According to r2SCAN+rVV10, the reaction [C5H7O2]* + Ru(chd)(CO)3 → [C5H7O2]Ru(chd)(CO)2* + CO (Ru(chd)(CO)3 = tricarbonyl(1,3-cyclohexadiene)ruthenium) at a full inhibitor layer of acetylacetone (enol) (bound by Hacac → C5H7O2* + ½ H2; 2.5 per nm²) on bare Ru(0001) (1.57 nm² cell) (remark: an unconfirmed saddle) has a d$_{TS}$(Ru–O), reacting atoms of 2.97 Å and a d$_{TS}$(Ru–C), reacting atoms of 3.11 Å. At the r2SCAN+rVV10 level, the reaction [C4H11O2Si]* + Ru(tmm)(CO)3 → [C4H11O2Si]Ru(tmm)(CO)2* + CO (Ru(tmm)(CO)3 = tricarbonyl(trimethylenemethane)ruthenium) at a full inhibitor layer of butyltrihydroxysilane (bound by Si(nBu)(OH)3 + H* → SiC4H11O2* + H2O; 2.8 per nm²) on amorphous SiO$_2$ surface with an OH density of 4.1 nm⁻² (1.45 nm² supercell) (remark: an unconfirmed saddle; one patch of a glass that a learned potential made; the slab has a lower form) shows a d$_{TS}$(Ru–O), reacting atoms of 2.69 Å and a d$_{TS}$(Ru–C), reacting atoms of 2.78 Å. According to r2SCAN+rVV10, the reaction RuO4 → RuO3* + O* at a full inhibitor layer of (dimethylamino)dimethyl(octyl)silane (bound by SiMe2(nOct)(NMe2) → SiC12H28N* + ½ H2; 1.3 per nm²), less one molecule per cell, on bare copper(111) (1.48 nm² supercell) has a d$_{TS}$(Ru–O), reacting atoms of 2.64 Å, a d$_{TS}$(Ru–Cu), reacting atoms of 2.58 Å and a d$_{TS}$(O–Cu), reacting atoms of 1.88 Å. According to r2SCAN+rVV10, the reaction Ru(tmm)(CO)3 → Ru(tmm)(CO)2* + CO (Ru(tmm)(CO)3 = tricarbonyl(trimethylenemethane)ruthenium) at a full inhibitor layer of acetylacetone (enol) (bound by Hacac + OH* → C5H7O2* + H2O; 3.6 per nm²) on amorphous Al2O3 with 7.2 OH per nm² (1.11 nm² cell) (remark: a surface atom is drawn up, over an unknown barrier; an unconfirmed saddle; one patch of a glass that a learned potential made; the slab has a lower form) has a d$_{TS}$(Ru–O), reacting atoms of 2.62 Å and a d$_{TS}$(Ru–C), reacting atoms of 2.87 Å. At the r2SCAN+rVV10 level, the reaction RuO4 → RuO3* + O* at a full inhibitor layer of trimethoxy(phenyl)silane (bound by SiPh(OMe)3 → SiC8H11O2* + CH3O*; 1.1 per nm²), less one molecule per cell, on pristine (100) surface of TiN (1.78 nm² supercell) (remark: an unconfirmed saddle; other bonds change too) shows a d$_{TS}$(Ru–O), reacting atoms of 2.99 Å and a d$_{TS}$(O–Ti), reacting atoms of 1.88 Å. According to r2SCAN+rVV10, the reaction [C4H8O]* + Ru(tmm)(CO)3 → [C4H8O]Ru(tmm)(CO)2* + CO (Ru(tmm)(CO)3 = tricarbonyl(trimethylenemethane)ruthenium) at a full inhibitor layer of butanal (bound by butanal → C4H8O*; 0.9 per nm²) on amorphous Si$_3$N$_4$ with surface densities of 4.3 NH$_2$ and 4.3 NH per nm² (1.16 nm² supercell) (remark: a spectator ligand has slipped on or left its metal; one patch of a glass that a learned potential made; the slab has a lower form) has a d$_{TS}$(Ru–O), reacting atoms of 2.48 Å and a d$_{TS}$(Ru–C), reacting atoms of 2.72 Å.